Calculated properties

- rock salt GaN, -1.5% biaxial strain parallel to (001): GGA-PBE volumetric mass density 7.233 g/cc, ⟨d_NN⟩ 2.105 Å, minimum distance from Ga to its nearest neighbors 2.105 Å, longest Ga bond length in the first coordination shell 2.170 Å, perpendicular strain ε_⊥ along the (001) normal 1.552 % [experiment: unstrained GaN (wurtzite, P63mc): density 6.095 g/cm³ (300 K)]